First-principles data

| Formula | Symmetry | Case | Functional | Remark | Result |
|---|---|---|---|---|---|
| InGaZnO4 | P2/m | Al on Zn's site next to Sn on Ga's site, an ordered alloy | HSE06 | at or just beyond a band edge in HSE06 | transition level (0/+2) above Ev 3.22 eV; transition level (0/+2) below Ec -0.23 eV |
| beta-plumbic oxide | - | - | r2SCAN | - | DOS at EF with SOC 0.05 per eV per atom |
| breithauptite (nickel monoantimonide) | P6₃/mmc, No. 194 | (0001) surface, outermost layer half a plane of Sb, subsurface Ni | r2SCAN | - | mean of the two principal surface stresses (tension positive) 1.5 N/m |
| Sr₂GaTaO₆ (strontium gallium tantalate) | I4/m, No. 87 | Ta-on-Ga antisite, growth conditions giving the lowest defect formation energy | r2SCAN with HSE06 band edges | further charges may be stable | formation energy in the +2 charge state with the Fermi level at the valence band maximum -6.79 eV; formation energy in the +1 charge state with the Fermi level at the valence band maximum -2.19 eV; formation energy in the 0 charge state with the Fermi level at the valence band maximum 2.55 eV; formation energy in the -1 charge state with the Fermi level at the valence band maximum 7.46 eV |